Calculated properties

Crystal	Symmetry	System	Theory	Result	experiment
ZnTeO4	P2/c	at 12 GPa	DFT-PBEsol	lowest optical phonon at the zone centre (negative if imaginary) 136.7 cm⁻¹	-
monoclinic HfO2	-	P = 6 GPa	DFT-r2SCAN	lowest optical phonon at the zone centre (negative if imaginary) 137.3 cm⁻¹; mean lattice thermal conductivity at 300 K 16.19 W/(m K); mean lattice thermal conductivity at 300 K with a single isotope of each element 16.27 W/(m K)	HfO2 (monoclinic, P21/c) at ambient pressure: thermal conductivity 1.14 W/(m K)
SbTe2	C2/m, monoclinic	-	r2SCAN+D3(BJ)	lowest optical phonon at the zone centre (negative if imaginary) 16.66 cm⁻¹	-
rock-salt ScS	Fm-3m	-0.75% uniaxial strain along [001]	PET-MAD-S 1.6 (machine-learned potential)	lowest optical phonon at the zone centre (negative if imaginary) 321.9 cm⁻¹	-